DFT results

1. rhombohedral MgCd<sub>6</sub>S<sub>7</sub> [R3m]: optB88-vdW calculated band gap 1.35 eV
2. InZrSc5Sn [Amm2]: DFT-HSE06 calculated band gap 0.00 eV
3. IrTl2BiO8 [Cmmm]: SCAN+rVV10 volume 13.5 Å³/atom
4. Zn2GaSn [Pmma]: MACE-MPA-0 (machine-learned potential) energy of formation 0.06 eV/atom
5. layered perovskite Sr<sub>2</sub>MoO<sub>4</sub> [I4/mmm]: DFT (LDA) density of states within about 0.2 eV of the Fermi level 0.374 states/eV per atom
6. triclinic CoPd<sub>2</sub>Sb<sub>8</sub> [P-1]: PBEsol+DMFT largest lasting moment of a d shell in the paramagnet 0.075 μB, largest instantaneous moment of a d shell 1.315 μB, mass enhancement of the quasiparticles 1.051
7. Fe2Ni9As [P4/mmm], at 5 GPa: DFT-PBEsol volume 10.5 Å³/atom
8. Sc3GaSb4Se4Te8 [Pm]: PET-OMAD-S+D3(BJ) (machine-learned potential) bulk modulus 47 GPa
9. In3Al3P2As4 [P3m1], +1.5% biaxial strain in the (0001) plane, other dimensions held: DFT-HSE06 mean electron mass 0.09 m_e
10. cubic UPdAu<sub>4</sub> [F-43m]: mBEEF volume 18.3 Å³/atom
11. cubic K<sub>3</sub>NaNb<sub>4</sub>O<sub>12</sub> [Im-3m], under biaxial strain of -2.4% in the (111) plane: DFT-r2SCAN volume 12.3 Å³/atom
12. Li3MgPd4Zn4 [Cm]: SevenNet-l3i5 (machine-learned potential) energy of formation -0.51 eV/atom
13. RbNaPb2P2 [P3m1]: DFT-PBEsol energy of formation -0.23 eV/atom
14. reidite (ZrSiO4) [I41/a]: LAK hole mass (harmonic mean over directions) 1.591 m_e
15. stannite Cu<sub>2</sub>ZnSiTe<sub>4</sub> [I-42m]: revPBE0 calculated band gap 1.83 eV; vs measured: band gap = 1.47 eV (tetragonal)
16. tetragonal Ti<sub>5</sub>Zn<sub>2</sub>Al [I4/mmm]: DFT-PBEsol density of states within about 0.2 eV of the Fermi level 1.035 states/eV per atom, shear modulus (Hill average) 58.23 GPa, Young's modulus (Hill average) 150.4 GPa, elastic constant C11 174.6 GPa, elastic constant C12 83.45 GPa, elastic constant C13 101.1 GPa